First-principles data

OFR2 run on Sc₄Ag₄Al₃In in Imm2 (remark: doubtful: it includes the strain energy of another functional's geometry) finished: ΔEf = -0.38 eV per atom
CAM-B3LYP run on Rb₂LaBiTe₄ in P2/m finished: V/N = 40.9 Å3/atom
WC run on HgZn₃S₄ in P4̄3m (remark: doubtful: it includes the strain energy of another functional's geometry) finished: ΔEf = -0.64 eV per atom
DFT-HSE06 run on InAl2N3 in P3m1, -1% uniaxial strain along [0001] finished: computed band gap = 2.41 eV
PET-OMAD-S (machine-learned potential) run on WRh in Pmma finished: lowest optical phonon frequency at Γ (imaginary shown as negative) = 42.75 cm^-1
MS0 run on CaYPt₂ in P4/mmm finished: mean density of states in a window of roughly ±0.2 eV centred on EF = 0.416 states/eV per atom, mean Fermi velocity ⟨vF⟩ = 7.212 10⁵ m/s
vdW-DF-cx run on YNiAl₅ in P4/mmm finished: mean density of states in a window of roughly ±0.2 eV centred on EF = 0.332 states/eV per atom
DFT-HSE06 run on MoAlC in P4/nmm finished: computed band gap = 0.00 eV
WC+SOC run on Sr₂RuGa in R3m, +1.5% biaxial strain in the (0001) plane, other dimensions held finished: computed band gap = 0.00 eV
N12 run on ZB GaAs finished: computed band gap = 0.48 eV [measured: band gap = 1.43 eV (bulk)]
DFT-PBEsol run on HgZn₃Se₂Te₂ in P3m1, +1.5% uniaxial strain along [11-20] finished: V/N = 26.8 Å3/atom
BEEF-vdW run on ScPtZn in P6̄2m finished: ΔEf = -0.87 eV per atom
DFT-r2SCAN run on MnInCd in Pmmm finished: total magnetic moment per atom = 0.00 Bohr magnetons per atom
MS-PBEl run on ZrZn₂Ge in I4/mmm finished: computed band gap = 0.00 eV
DFT-r2SCAN run on KRb₃H₄Po₄ in Imm2 (remark: without LO-TO splitting) finished: highest Γ-point phonon frequency = 4248 cm^-1
DFT (LDA) run on C₂Ge₇Si₃ in P3m1 finished: V/N = 17.8 Å3/atom
DFT (LDA) run on Ti₂ZnN MAX phase, +2% biaxial strain in the (0001) plane finished: V/N = 12.7 Å3/atom
PET-OMAD-S (machine-learned potential) run on PdGa₂ in Fm3̄m finished: ΔEf = -0.46 eV per atom
HSE12s run on Ti₆SiSn₂ in P6̄2m finished: V/N = 17.6 Å3/atom
DFT-PBEsol run on NaCl-type SrO finished: ρ = 5.085 g cm⁻³, average nearest-neighbour interatomic distance = 2.567 Å, lattice parameter a = 5.134 Å, average of the 6 shortest interatomic distances from the Sr site = 2.567 Å [measured: density = 4.99 g/cm³ (rock salt, 300 K, X-ray density), a = 5.15 Å (rock salt)]
DFT-HSE06 run on V₂In in I4/mmm, +1.5% uniaxial strain along [001] finished: mean density of states in a window of roughly ±0.2 eV centred on EF = 0.431 states/eV per atom, mean Fermi velocity ⟨vF⟩ = 5.548 10⁵ m/s, strain-induced change in total energy = 1.966 meV/atom, longitudinal stress in uniaxial tension (+) or compression (−) = 2.553 GPa
r²SCAN+rVV10 run on NbTa4Mo in P3m1 finished: V/N = 17.5 Å3/atom
DFT-PBEsol run on KRbSrCd₂S₄ in Cm finished: V/N = 27.3 Å3/atom
DFT (LDA) run on V in Im3̄m, started as bcc finished: bulk modulus B0 = 209 GPa [measured: bulk modulus = 155 GPa (298 K)]
r²SCAN+D3(BJ) run on YHBrI in P63mc, at 2 GPa finished: V/N = 22.9 Å3/atom
DFT-PBEsol run on LaPdMnGe2 in I-4m2, at 5 GPa finished: total magnetic moment per atom = 0.71 Bohr magnetons per atom
DFT-HSE06 run on Ti₂PdAl₃ in R3̄m, on the lattice of Zr2PdAl3 finished: mean density of states in a window of roughly ±0.2 eV centred on EF = 0.338 states/eV per atom, spin polarization around the Fermi energy = -26.42 %, maximum local spin moment = 1.222 Bohr magnetons
DFT-r2SCAN run on Sc₃Zr₃Ru₃Cu₂Pt in Imm2 finished: V/N = 17.1 Å3/atom
PET-OMat-S (machine-learned potential) run on CaInVF6 in P312, -2.25% uniaxial strain along [0001] (remark: without LO-TO splitting) finished: highest Γ-point phonon frequency = 471 cm^-1
DFT-PBEsol run on Ba₂Zn₂SiIn in P6̄m2 finished: c33 = 60.57 GPa, c44 = 21.38 GPa, νH = 0.289, polycrystalline longitudinal sound velocity = 3.536 km/s, polycrystalline shear wave velocity = 1.925 km/s, Debye temperature from elastic wave velocities = 209.3 K
DFT-r2SCAN run on B8 BeSe finished: ρ = 4.925 g cm⁻³, average nearest-neighbour interatomic distance = 2.458 Å, lattice parameter a = 3.514 Å, cell length c = 5.548 Å, average of the 6 shortest interatomic distances from the Be site = 2.458 Å [measured: BeSe (zincblende, F-43m): density = 4.32 g/cm³ (calculated density)]
PET-MAD-S 1.6 (machine-learned potential) run on Mg₅S₂Se₃ in Imm2 finished: shear modulus (VRH average) = 18.75 GPa, VRH Young's modulus = 50.10 GPa, νH = 0.336, polycrystalline longitudinal sound velocity = 5.188 km/s, polycrystalline shear wave velocity = 2.576 km/s, Debye temperature from elastic wave velocities = 295.0 K